Computed values

Q: What does HSE give for Mo₄TaTi in Cmmm?
A: The density of states within about 0.2 eV of the Fermi energy is 0.449 states/eV per atom.

Task: estimate the HSEsol result for LuLiOS in P4/nmm.
Answer: calculated minimum direct band gap 3.836 eV

Q: What does r²SCAN-L give for CdHgSTe in Cm (remark: doubtful: it includes the strain energy of another functional's geometry)?
A: The heat of formation is -0.4 eV/atom.

Q: What does WC give for Ga₃BP₄ in Amm2?
A: The calculated band gap is 0.8 eV.

Q: What does PET-OMAD-S (machine-learned potential) give for ordered Ga₀.₂Sc₀.₄In₀.₄N in C2/m?
A: The bulk modulus K is 187 GPa.

Q: What does WC give for ordered K₀.₅Na₀.₅LiTe in P4mm?
A: The average electron effective mass is 0.24 m₀.

Q: What does mBJ give for RbZnP in P4/nmm?
A: The average electron effective mass is 0.30 m₀.

Task: estimate the DFT-LDA result for orthorhombic perovskite potassium niobate (biaxial ε∥ = -2.4%, (001) plane).
Answer: calculated band gap 2.1 eV

Q: What does GGA-PBEsol give for Cu₂RhMo in P4/mmm?
A: The heat of formation is 0.3 eV/atom.

Task: estimate the r²SCAN result for Pt2B in P63/mmc (+0.75% biaxial strain in the (0001) plane).
Answer: density of states within about 0.2 eV of the Fermi energy 0.534 states/eV per atom, strain-induced change in total energy 1.455 meV atom⁻¹ and direction-averaged in-plane stress σip (positive for tension) 2.415 GPa

Q: What does r²SCAN give for MoAs2 in C2/m (-1.6% biaxial strain in the (001) plane)?
A: The density of states within about 0.2 eV of the Fermi energy is 0.278 states/eV per atom, the strain-induced change in total energy is 8.157 meV atom⁻¹ and the direction-averaged in-plane stress σip (positive for tension) is -5.121 GPa.

Q: What does r²SCAN give for ordered ZnSiP₁.₅Sb₀.₅ in C2 (remark: without LO-TO splitting)?
A: The top zone-centre optical mode is 472 1/cm.

Task: estimate the r²SCAN+D3(BJ) result for tellurium disulfide (TeS₂) in R3̄m (biaxial ε∥ = -3%, (0001) plane).
Answer: calculated minimum direct band gap 0.787 eV

Task: estimate the r²SCAN+D3(BJ) result for In3GaSe4 in R3m (+1.5% biaxial strain in the (0001) plane) (remark: without LO-TO splitting).
Answer: top zone-centre optical mode 256 1/cm

Task: estimate the optPBE-vdW result for PdNiMg₂ in Fm3̄m (in the unit cell of Mg₂NiCu) (remark: without LO-TO splitting).
Answer: top zone-centre optical mode 302 1/cm

Task: estimate the rMS-RPBEl result for ordered Mg₀.₆Zn₀.₂Cd₀.₂ in Imm2 (under 1 GPa pressure).
Answer: density of states within about 0.2 eV of the Fermi energy 0.307 states/eV per atom

Task: estimate the HSE result for Sn₃HfO₈ in Pm.
Answer: calculated minimum direct band gap 4.134 eV

Q: What does BLYP give for zinc oxide (ZnO) (+4.5% shear deformation between [11̄00] and [112̄0])?
A: The strain-induced change in total energy is 4.222 meV atom⁻¹ and the shearing stress (τ) is 1.849 GPa.

Q: What does r²SCAN give for ordered GaAl₀.₅In₀.₅NAs in Pm?
A: The ρ_calc is 5.555 g/cm^3, the mean NN distance is 2.081 angstrom, the a is 5.113 angstrom, the cell length b is 3.641 angstrom, the c lattice constant is 7.373 angstrom and the lattice angle β of the conventional cell is 91.28 °.

Q: What does GGA-PBEsol give for TiAg₂Cl₆ in R3̄ (remark: doubtful)?
A: The directionally averaged hole effective mass (harmonic mean) is 1.766 m₀.

Task: estimate the HSE result for TlLi₂AsI₆ in R3̄.
Answer: calculated minimum direct band gap 2.689 eV

Task: estimate the GGA-PBEsol result for Cd₃BeS₂Se₂ in R3m (biaxial ε∥ = +0.5%, (101̄0) plane) (remark: doubtful).
Answer: static dielectric constant 10

Task: estimate the HSE06+BSE result for CaTeF₆ in Fm3̄m.
Answer: binding energy Eb of the lowest-energy direct exciton 1.757 eV, optical gap (lowest bright exciton) 4.008 eV and 589 nm refractive index with excitonic contributions included 1.618

Q: What does GGA-PBEsol give for Bi₂BaO₆ in P3̄1m?
A: The isotropic shear modulus μ (Hill approximation) is 30.72 GPa, the VRH Young's modulus is 81.08 GPa, the elastic modulus C11 is 153.9 GPa, the elastic modulus C12 is 83.91 GPa, the elastic modulus C13 is 44.62 GPa and the elastic modulus C33 is 79.61 GPa.